DFT (r2SCAN) run on orthorhombic TaO₂F [Ima2, #46], W at the Ta position, site fraction 1/8 (remark: doubtful: the moment doesn't fit the electron count, so bands are partly filled on this k-mesh) finished: M_tot per cell = 0.788 μ_B, maximum local spin moment = 0.456 μ_B
SCAN+rVV10 run on orthorhombic CaMg₂MnSe₄ (calcium magnesium manganese selenide) [Fmmm, #69], As at the Se position (next to 1 Ca, 4 Mg and 1 Mn), site fraction 1/16 finished: M_tot per cell = 1 μ_B, maximum local spin moment = 4.404 μ_B
DFT (PBEsol) run on inverse spinel Mg₂TiO₄ [Imma, #74], P at the O position (next to 3 Mg and 1 Ti), site fraction 1/16 (remark: doubtful) finished: M_tot per cell = 0.333 μ_B, maximum local spin moment = 0.116 μ_B
r2SCAN+D3(BJ) run on monoclinic Ba₄AsSe₂Cl [P2/m, #10], Si at the As position, site fraction 1/4 finished: M_tot per cell = 1 μ_B, maximum local spin moment = 0.546 μ_B
DFT (r2SCAN) run on cotunnite HfO₂ [Pnma, #62], Ru at the Hf position, site fraction 1/8 finished: M_tot per cell = 2 μ_B
DFT (r2SCAN) run on Ga3Al4P6As [R3m], Ge substituting for Ga (next to 4 P), 1 in 9 (remark: doubtful) finished: M_tot per cell = 0.374 μ_B, maximum local spin moment = 0.054 μ_B
DFT (PBEsol) run on trigonal CsLiZrF₆ (cesium lithium zirconium fluoride) [P312, #149], neutral Li self-interstitial, calculated in a cell of 27 atoms finished: M_tot per cell = 1 μ_B
r2SCAN+rVV10 run on monoclinic Pb₂As₃O₆Br [P2₁/m, #11], Te at the Br position, site fraction 1/4 finished: M_tot per cell = 1 μ_B, maximum local spin moment = 0.618 μ_B
DFT (r2SCAN) run on Mn2CoAl [F-43m], Pd substituting for Co, 1 in 8 (remark: doubtful: the run may have ended in a false, metastable or unconverged electronic or spin state) finished: M_tot per cell = 65 μ_B, maximum local spin moment = 3.749 μ_B
optB88-vdW run on In2PAs [Pmm2], neutral In vacancy (site 3 of 5), 32-atom cell (remark: doubtful) finished: M_tot per cell = 0.909 μ_B
DFT-LDA run on K2AlH5 [P4/mmm], Si substituting for Al, 1 in 4 (remark: doubtful) finished: M_tot per cell = 0.194 μ_B, maximum local spin moment = 0.012 μ_B
PBEsol+D3(BJ) run on tetragonal Cd₄ZnTe₅ (cadmium zinc telluride) [I4̄m2, #119], neutral Cd monovacancy (site 2 of 2), calculated in a cell of 30 atoms (remark: doubtful: the moment doesn't fit the electron count, so bands are partly filled on this k-mesh) finished: M_tot per cell = 0.616 μ_B, maximum local spin moment = 0.052 μ_B